At the r2SCAN+D3(BJ) level, Sr3Bi2Se4Te2 (R-3m, rhombohedral) (lattice fixed to that of Sr3Bi2S4Te2) shows a bulk modulus of 57 GPa.

According to r2SCAN, CaPdSi (P2_1/c, monoclinic) has a volume of 19.6 Å³ per atom.

According to HSE06, Ti2Cr2CN3 (Cmm2, orthorhombic) (+0.5% [001] uniaxial strain) has a computed band gap of 0.00 eV.

According to mBEEF, MgAu2Ga (Fm-3m, cubic) (+2.4% (001) biaxial strain) (remark: doubtful) has a mean Fermi velocity of 11.98 10⁵ m/s.

At the HSE06 level, YScO3 (Pnma) shows a computed band gap of 6.30 eV. In the lab, YScO3 (phase not stated) shows a band gap of 5.8 eV (film, co-sputtered on Ge).

At the rVV10 level, C4H9NO4Se (Pc) shows a volume of 9.8 Å³ per atom.

According to GFN1-xTB (tight binding), Nb8Re (I4/mmm, tetragonal) has a volume of 18.4 Å³ per atom.

At the vdW-DF-cx level, Sn6Ge5Pb (P3m1, trigonal) (remark: doubtful: it includes the strain energy of another functional's geometry) shows an energy of formation of 0.14 eV per atom.

At the SCAN level, Ga2TeS (P4/mmm, tetragonal) shows a computed band gap of 0.00 eV.

At the r2SCAN level, Ni3Si (Pm-3m) (+2% biaxial strain in the (110) plane) shows a volume of 10.7 Å³ per atom.

At the HSE06+D3(BJ) level, In2Ga2Se3Te3 (P2/m, monoclinic) shows a computed band gap of 0.00 eV.

According to PBEsol, Ga7P5Sb2 (R3m, rhombohedral) (-1.5% (10-10) biaxial strain) has a volume of 21.9 Å³ per atom.

According to PBEsol, FeNiZn4Cd2 (P4/mmm, tetragonal) has a net moment of 0.27 μB per atom.

At the SevenNet-l3i5 (machine-learned potential) level, Sr2Au3AlGe4 (P-4m2) shows a volume of 22.0 Å³ per atom.

According to r2SCAN, MoPdNi2Ge2 (P4mm, tetragonal) has a density of states within about 0.2 eV of the Fermi level of 0.801 states/eV per atom.

At the r2SCAN+rVV10 level, V5Rh6Ni (Immm, orthorhombic) (-2% [100] uniaxial strain) shows a density of states within about 0.4 eV of the Fermi level of 0.927 states/eV per atom.